Calculated properties

| crystal | symmetry | case | method | remark | result |
|---|---|---|---|---|---|
| Mg2La3Pt2AuIn | Amm2 | (010) face, film thickness 13.2 Å | hybrid DFT (HSE06) | - | theoretical band gap 0.0 eV |
| La5Pb3S (lanthanum lead sulfide) | P63/mcm | neutral interstitial S, 36-atom cell, μi = μi(pure element) | DFT (r2SCAN) | doubtful: a reported test of magnetic order or of stability may not show what is said of it | defect formation energy -2.2 eV |
| RhPt8 intermetallic | I4/mmm | Al on the Pt site (next to 11 Pt and 1 Rh), 1 in every 24 substituted | DFT (r2SCAN) | - | density of electronic states g(E) within roughly 0.4 eV on either side of the Fermi level 1.324 states/eV per atom |
| Ta4AlC3 (tantalum aluminum carbide) | P63/mmc | Cl on the C site (site 1 of 2), 4.17% Cl-doped | DFT (PBEsol) | - | density of electronic states g(E) within roughly 0.4 eV on either side of the Fermi level 0.325 states/eV per atom |